Simulation summary

compound & symmetry & functional & result \\
\hline
La2MoO6 & I-42m & DFT-r2SCAN & Mo NQCC (absolute value) 2.75 MHz; max. NQR freq. (Mo) 0.824 MHz \\
tetragonal YZnAsO & P4/nmm, No. 129 & DFT-r2SCAN & O NQCC (absolute value) 0.339 MHz; max. NQR freq. (O) 0.102 MHz \\
rhombohedral NaSbTeS & R3m, No. 160 & r2SCAN+rVV10 & S NQCC (absolute value) 3.49 MHz; max. NQR freq. (S) 1.74 MHz \\
Th2IrI2 & C2/m & r2SCAN+rVV10 & I NQCC (absolute value) 53.7 MHz; max. NQR freq. (I) 15.7 MHz \\
CsZnGaAs2 & C2/m & r2SCAN+rVV10 & Zn NQCC (absolute value) 12.7 MHz; max. NQR freq. (Zn) 3.71 MHz; V_zz(Ga) 6.81 ×10²¹ V/m²; quadrupole asymmetry parameter for gallium 0.25; Ga NQCC (absolute value) 28.2 MHz; max. NQR freq. (Ga) 14.2 MHz \\
tetragonal La2Pd3GaSi4 & P-4m2, No. 115 & DFT-r2SCAN & Ga NQCC (absolute value) 23.2 MHz; max. NQR freq. (Ga) 11.6 MHz \\
trigonal BaInCrF6 & P3m1, No. 156 & r2SCAN+U & In NQCC (absolute value) 16.5 MHz; max. NQR freq. (In) 2.75 MHz; V_zz(Cr) 0.74 ×10²¹ V/m²; quadrupole asymmetry parameter for chromium 0.00; Cr NQCC (absolute value) 2.69 MHz; max. NQR freq. (Cr) 1.35 MHz \\
rhombohedral Sr2YBiO6 & R-3, No. 148 & DFT-r2SCAN & O NQCC (absolute value) 4.97 MHz; max. NQR freq. (O) 1.47 MHz \\